At the BEEF-vdW against the same mixture relaxed again level, Ta₃W₂Ni₄ [I4/mmm] (compare: mixture) shows an energy in BEEF-vdW above the mixture of its competing phases of 16 meV per atom.
According to BEEF-vdW against the same mixture relaxed again, BiW2O7 [P2/c] (compare: mixture) has an energy in BEEF-vdW above the mixture of its competing phases of 50 meV per atom.
According to BEEF-vdW against the same mixture relaxed again, SrSc₃S₄ [R3̄m] (compare: mixture) has an energy in BEEF-vdW above the mixture of its competing phases of 69 meV per atom.
At the BEEF-vdW against the same mixture relaxed again level, Ni11Ir24Sb [Pmmm] (compare: mixture) shows an energy in BEEF-vdW above the mixture of its competing phases of 61 meV per atom.
At the BEEF-vdW against the same mixture relaxed again level, BaCu₂Te₂ [Pnma] (compare: mixture) shows an energy in BEEF-vdW above the mixture of its competing phases of 28 meV per atom.